Simulation summary

Task: estimate the rev-vdW-DF2 result for the reaction Al(acac)(CH3)2* → Al(CH3)2* + acac* on Al-terminated RuAl(100) (acac: acetylacetonate) (remark: this method missed its lab check; DFT didn't follow the whole path).
Answer: reaction barrier measured from the adsorbed reactant 2.09 eV and transition-state energy referenced to the vapor-phase reactant -0.56 eV

Task: estimate the rev-vdW-DF2 result for the reaction (CH3)2NNH2* → N(CH3)2* + NH2* on Ru(0001) precovered with 1.9 (EtCp) per nm² (lateral cell area: 1.59 nm²) (remark: this method missed its lab check on clean surfaces' barriers).
Answer: reaction barrier measured from the adsorbed reactant 0.24 eV

Q: What does rev-vdW-DF2 give for the reaction Mo(N(CH3)2)3* → Mo(N(CH3)2)2* + N(CH3)2* on Mo(321) (remark: this method missed its lab check)?
A: The reaction barrier measured from the adsorbed reactant is 0.03 eV.

Task: estimate the r²SCAN+rVV10//rev-vdW-DF2 result for the reaction BHF2* → BHF* + F* on Ir(211) (remark: the same calculation in rev-vdW-DF2 missed its lab check; only an estimate, as no saddle converged).
Answer: reaction barrier measured from the adsorbed reactant 0.29 eV and transition-state energy referenced to the vapor-phase reactant -0.05 eV

Task: estimate the optB88-vdW//rev-vdW-DF2 result for CH2CHOH(ads) → CH2COH(ads) + H(ads) on the Rh(111) surface (remark: the same calculation in rev-vdW-DF2 missed its lab check).
Answer: reaction barrier measured from the adsorbed reactant 0.51 eV and transition-state energy referenced to the vapor-phase reactant -0.79 eV

Task: estimate the rev-vdW-DF2 result for the reaction CH2C(O)O* → CH2* + CO2* on Ni(111) (remark: this method missed its lab check).
Answer: reaction barrier measured from the adsorbed reactant 0.66 eV

Q: What does RPBE//rev-vdW-DF2 give for the splitting of surface-bound BN into adsorbed boron and nitrogen atoms on Al/Ir-terminated IrAl(110)?
A: The reaction barrier measured from the adsorbed reactant is 1.65 eV.

Task: estimate the rev-vdW-DF2 result for the reaction CCCH2O* → CH2CC* + O* on Cu(111) (remark: this method missed its lab check).
Answer: reaction barrier measured from the adsorbed reactant 0.80 eV

Task: estimate the rev-vdW-DF2 result for cyclo[CH(SiI)CHCHCHCH](ads) → C5H5(ads) + SiI(ads) over Ni/Si-terminated NiSi (111) (remark: this method missed its lab check; the barrier may be too low, as DFT didn't follow the whole path).
Answer: reaction barrier measured from the adsorbed reactant 0.59 eV

Q: What does optB88-vdW//rev-vdW-DF2 give for the reaction TiCpCl3* → TiCl3* + (Cp)* on Si-terminated C54-TiSi2(111) (remark: the same calculation in rev-vdW-DF2 missed its lab check; DFT didn't follow the whole path)?
A: The reaction barrier measured from the adsorbed reactant is 1.06 eV and the transition-state energy referenced to the vapor-phase reactant is 0.34 eV.

Q: What does RPBE//rev-vdW-DF2 give for the reaction cyclo[CCCHCHCH]* → CHCHCHCC* on Al-terminated θ-CuAl2(001) (remark: the surface itself rearranges)?
A: The reaction barrier measured from the adsorbed reactant is 1.70 eV.